AlMe3 adsorbed on α-cristobalite SiO2(101) with 4.9 single silanols per nm², molecular adsorbate, areal density 0.61 nm⁻²
functional: RPA@PBEsol//r²SCAN+rVV10
remark: not checked against measurements; counts from the monomer, though the vapour can be largely dimers
adsorption energy (negative if bound): -0.97 eV

HBr adsorbed on fluorinated monoclinic HfO2(001), with 7.6 bridging F per nm², coverage 0.95 per nm², intact
functional: ωB97M-V//r²SCAN+rVV10
remark: not checked against measurements; one of several forms of this termination; the surface is metastable, as it has a lower form; at best metastable, as a reacted form is lower in r2SCAN+rVV10
adsorption energy (negative if bound): -0.61 eV

atomic Br adsorbed on Mo(110) precovered with 14.3 Si per nm², 1.12 nm² cell
functional: rev-vdW-DF2
remark: this method missed its lab check on clean surfaces
adsorption energy E_ads (negative = bound): -2.82 eV
weakening of adsorption relative to the clean surface (positive if weaker): 1.24 eV

surface-bound C₂H₆ on aluminum-terminated RuAl(100)
functional: rev-vdW-DF2
remark: this method missed its lab check
adsorption energy E_ads (negative = bound): -0.20 eV
formation energy relative to CH₄(g) and H₂(g): 0.51 eV

SF₆ adsorbed on silicon (100)-(2×1) terminated with one H per dimer atom, molecular adsorbate, areal density 0.85 nm⁻²
functional: ωB97M-V//r²SCAN+rVV10
remark: not checked against measurements; at best metastable, as a reacted form is lower in r2SCAN+rVV10
adsorption energy (negative if bound): -0.25 eV

SiMe3(OEt) adsorbed on Ru(0001), with a quarter layer of O in hcp hollows (2×2), coverage 0.99 per nm², intact
functional: rev-vdW-DF2
remark: not checked against measurements
adsorption energy (negative if bound): -0.84 eV

CF₃COOH/OH:4H-SiC(0001), with each top-layer Si bonded to a single OH, molecular adsorbate, areal density 1.02 nm⁻²
functional: ωB97M-V//r²SCAN+rVV10
remark: not checked against measurements; an idealized termination
adsorption energy (negative if bound): -0.67 eV

ZnMe2 adsorbed on bare anatase TiO2(101), coverage 0.86 per nm², intact
functional: rev-vdW-DF2//r²SCAN+rVV10
remark: not checked against measurements
adsorption energy (negative if bound): -0.53 eV

F atom adsorbed on Ir(211) at a F precoverage of 5.5 nm⁻², simulation cell of 1.09 nm² in the surface plane
functional: rev-vdW-DF2
remark: this method missed its lab check on clean surfaces
adsorption energy E_ads (negative = bound): -3.46 eV
weakening of adsorption relative to the clean surface (positive if weaker): 0.79 eV

SiClF3 adsorbed on Ni/Si-terminated NiSi(010) (axes b < a < c)
functional: rev-vdW-DF2
remark: this method missed its lab check
adsorption energy E_ads (negative = bound): -0.26 eV
reaction energy of formation from gaseous HF, SiH₄, HCl and H₂: -4.89 eV

SiHF₃ on Ru/Si-terminated RuSi(110) (CsCl prototype)
functional: rev-vdW-DF2
remark: this method missed its lab check; a pose with a barely broken bond is lower; some starts fell apart, so it may be short-lived
adsorption energy E_ads (negative = bound): -0.20 eV
formation energy (gas-phase references: HF, SiH₄, H₂): -4.11 eV

N₂/α-Al₂O₃(0001) (clean surface), molecular adsorbate, areal density 0.73 nm⁻²
functional: ωB97M-V//r²SCAN+rVV10
adsorption energy (negative if bound): -0.43 eV

surface-bound HCN on silicon-terminated CoSi₂(111)
functional: optB88-vdW//rev-vdW-DF2
remark: the same calculation in rev-vdW-DF2 missed its lab check
adsorption energy E_ads (negative = bound): -1.28 eV
formation energy (gas-phase references: CH₄, NH₃, H₂): 1.82 eV

β-Si₃N₄(0001) with 6.0 Si-H and 6.0 NH per nm² and adsorbed AlCl₃, molecular adsorbate, areal density 0.67 nm⁻²
functional: RPA+rSE@PBEsol//r²SCAN+rVV10
remark: not checked against measurements; counts from the monomer, though the vapour can be largely dimers
adsorption energy (negative if bound): -1.58 eV

cyclo[CH2CH2CH2CH2CH2] adsorbed on Si-terminated MnP-type RhSi(011) (axes b < a < c)
functional: rev-vdW-DF2
remark: this method missed its lab check
adsorption energy E_ads (negative = bound): -0.50 eV
formation energy relative to CH₄(g) and H₂(g): 2.96 eV

HCHO adsorbate on the Al/Rh-terminated RhAl(110) facet
functional: r²SCAN+rVV10//rev-vdW-DF2
remark: the same calculation in rev-vdW-DF2 missed its lab check
adsorption energy E_ads (negative = bound): -1.41 eV
formation energy (gas-phase references: CH₄, H₂O, H₂): 1.20 eV